Calculated properties

| Compound | Case | Functional | Remark | Result |
|---|---|---|---|---|
| Si-N bond breaking in silicon nitride (modeled by the cluster Si(NH2)F2-N(SiH3)2) by an aqueous etchant of HF plus H3PO4 | 3 additional explicit water molecules, 1 M preassociated etchant, associative pathway | ωB97M-V/C-PCM//B3LYP-D4 | this method missed its lab check | free energy of the pre-reaction complex with respect to the isolated reactants at 25 °C 32.2 kJ mol⁻¹; ΔG(INT1, adduct) at 25 °C relative to separated reactants -13.7 kJ mol⁻¹; ΔG(separated reactants → transition state 2) for forming the Si–O bond at 25 °C 6.8 kJ mol⁻¹; relative free energy ΔG of the adduct INT3 at 25 °C with the separated reactants as reference -65.1 kJ mol⁻¹; TS4 Gibbs energy ΔG referenced to the separate reactants at 25 °C (Si–N bond rupture) -30.4 kJ mol⁻¹; Gibbs energy ΔG of the post-reactive complex relative to the reactants at infinite separation (25 °C) -58.9 kJ mol⁻¹ |
| Mo(CO)6 adsorbed on Si-terminated tetragonal MoSi2(112) precovered with 4.8 I per nm² | 1.65 nm² cell | r2SCAN+rVV10//rev-vdW-DF2 | the same calculation in rev-vdW-DF2 missed its lab check on clean surfaces | adsorption energy ΔE_ads (exothermic negative) -0.58 eV |
| amorphous ternary oxide containing indium and gallium in a mole ratio of 3 to 1 | O atom (bonded to 2 In and 1 Ga at 1.91 to 2.12 Å), quenched, defect-free, sample ID 6 | r2SCAN with semicore states | such values missed their lab check; a learned potential made the glass | nuclear quadrupole coupling constant C_Q of ¹⁷O 4.81 MHz |
| substitutionally Hf-doped MgZnO2 (Pmc21, 6.25% of Mg sites, 1.3×10²¹ cm⁻³) | neutral dopants arranged periodically in an ordered alloy, fixed undoped r2SCAN cell, without spin-orbit interaction | LAK on r2SCAN geometries | not checked against measurements | penetration of the Fermi level into the conduction band of the impurity-free host with as many electrons in a uniform positive background 1.560 eV |
| interstitial O near the interface of amorphous ZrO2 on amorphous Al2O3 | 2.7 Å into the amorphous ZrO2 from interface 1, bonded to 1 Al + 1 O at charge +2, bonded to 3 Al at charge -2 | HSE06 | one site in one model; includes a wider rearrangement of the stack; the defect moves or rebonds away from this site; its depth differs with its charge; this method missed its lab check; includes rebonding | charge transition level above the a-ZrO2 VBM for +1 → 0, at the fixed geometry of the initial charge state 3.57 eV; energy gained by relaxing the defect in charge state 0 from the geometry of charge state +1 2.53 eV; configuration coordinate displacement ΔQ for the +1/0 transition 19.9 amu^½ Å |
| Ge(110), with one H on each top Ge atom | etch step (*Ge)(*GeH)2Ge• + BCl3(g) → (*Ge)(*GeH)2GeCl + BCl2(g) (the dangling bond taking Cl from BCl3), 1.36 nm² cell | r2SCAN+rVV10 | not checked against measurements; the product is barely a minimum | energy of the adsorbed products relative to the separated reactants 0.94 eV; energy required to desorb the volatile reaction product 0.28 eV |
| W/o-HfO2/W stack in short circuit ((001)-oriented Pca2_1 film, (110)-oriented metal) | 8 cation planes thick, bcc W strained to fit the film, abrupt single-domain model, polarization counted from cubic fluorite, with 1/2 O removed and 1/2 N added for each outermost cation at its top interface, polarized toward the top interface, at the interface that the polarization points toward | r2SCAN+rVV10 | not checked against measurements; the film reconstructed here | out-of-plane separation Δz between the film's outermost cations and the electrode's terminating plane 2.49 Å; rumpling of the electrode's first atomic plane 0.33 Å; electrode Bader charge (half nearest the interface) 1.95 e/nm²; mean Bader charge on the outermost nitrogen atoms of the film -1.55 e; mean Bader charge on the outermost oxygen atoms of the film -1.28 e; maximum protrusion of film nitrogen beyond the film's outermost cations 1.28 Å |
| clean rutile TiO2 (110) surface | ordered monolayer of the carboxylic acid C8H8O2 (R-COOH → RCOO* + H*, R = benzyl, H* on a surface anion), Γ = 5.23 molecules nm⁻², 2/cell | rev-vdW-DF2 | this kind of calculation missed its lab check; sensitive to the slab's thickness; such changes were mostly too negative; not every molecule is bonded to the surface; protons moved, so the layer isn't quite the equation's product | Φ_coated − Φ_uncoated (step in E_vac at zero band bending) -1.86 eV |